First-principles data

compound, symmetry, system, method, remark, result, experiment
CrFeAs2, Pmc2_1, -, SCAN, doubtful, electronic DOS in a window of about ±0.2 eV centered on the Fermi energy 0.331 states/eV per atom; degree of spin polarisation around E_F 5.25 %, -
TaSi2CGe2, Imm2, -, PET-OMat-S (machine-learned potential), -, polycrystalline shear modulus in the Voigt-Reuss-Hill approximation 35.79 GPa; E_Hill 96.28 GPa, -
Hf2S, P6_3/mmc, at 8 GPa, PET-MAD-S 1.6 (machine-learned potential), -, softest optical mode frequency at q = 0 (negative if unstable) 77.08 cm⁻¹, -
Bi3SbTe6, Pm, -1.2% uniaxial strain along [100], GFN1-xTB (tight binding), -, V/N 30.2 Å³ per atom, -
ordered Sn0.125Ge0.875Se, Cm, +0.8% biaxial strain in the (001) plane, r2SCAN+rVV10, -, unit cell dimension a 9.132 Å; lattice constant b 7.753 Å; length of lattice vector c 11.07 Å; ρ 5.335 g/cc; mean nearest-neighbour (NN) spacing 2.565 Å; shortest Se–X distance (X in the first shell) 2.541 Å, -
ordered RuCl1.5Br1.5, Pm, -, r2SCAN+D3(BJ)-ATM, doubtful: it includes the strain energy of another functional's geometry, heat of formation -0.71 eV per atom, -
MgZnSc4O8, F-43m, "+2.4% uniaxial strain along [001], other dimensions held", r2SCAN, -, electron effective mass m* 0.58 mₑ, -
Mg2SiO4, P-3m1, at 7.5 GPa, HSE06@PBE, -, calculated minimum direct band gap 7.107 eV, "Mg2SiO4 (forsterite, Pnma) at ambient pressure: band gap = 8.7 eV (300 K, normal-incidence specular reflectance)"